First-principles data

| Formula | Functional | Remark | Adsorption energy from the free atom (negative if bound) [eV] |
|---|---|---|---|
| lone ruthenium adatom on a pseudomorphic Co monolayer film on Cu(100) | RPBE | the same calculation in r2SCAN+rVV10 missed its lab check on metal adatoms; the adatom is metastable, as it's lower once it enters or rearranges the surface; the added element's arrangement is assumed | -5.092 |